DFT results

trigonal MoSeS (molybdenum sulfide selenide) (P-3m1), neutral Mo antisite on the S site, biaxially strained by +3.6% in the (0001) plane (ordered-cell indices), supercell of 24 atoms by rev-vdW-DF2 → net spin moment of the cell 2.001 μB, largest spin moment on one atom 1.188 μB
monoclinic Ga6PAs3Sb2 (Cm), S substitutional on As (6-fold site), 16.7% S substitution by DFT (PBEsol) → lattice constant a 5.522 Å, lattice constant b 5.385 Å, lattice constant c 16.34 Å, mean distance from the doped site to its 6 nearest neighbours 2.669 Å, change in volume per atom -0.058 %